DFT results

According to RPBE//r2SCAN+rVV10, the etch step (*O)2SiF2 + HF(g) + NH3(g) → (*O)SiF3 + *OH + NH3(g) (HF breaking the Si-O back bond, with NH3 as the proton's relay) on amorphous SiO2 with 4.1 F per nm² (at the Si that starts bonded to F at 1.56, F at 1.58, O at 1.60 and O at 1.61 Å, whose 1.61 Å bond breaks, 1.45 nm² cell) (remark: not checked against measurements; a lower adsorbed state, with the proton already passed, may exist; one patch of a glass that a learned potential made; one site of one small amorphous model; the surface is metastable, as it has a lower form) has a simultaneous adsorption energy of both reactant molecules (below zero when bound) of -0.23 eV. According to HSE06-D3(BJ)//r2SCAN+rVV10 with a ωB97M-V cluster correction, the etch step (*Si)(*SiH)2SiH + HF(g) + HF(g) → (*Si)(*SiH)2SiF + HF(g) + H2(g) (HF replacing H, with a second HF as the proton's relay) on hydrogen-terminated silicon (110) with one Si-H bond per top-layer atom (1.25 nm² cell) (remark: not checked against measurements) has a simultaneous adsorption energy of both reactant molecules (below zero when bound) of -0.43 eV, an E(separated products) − E(separated reactants) of -0.93 eV, an adsorbed product complex energy with respect to the isolated reactants of -1.26 eV and an energy required to desorb both gaseous products of 0.32 eV.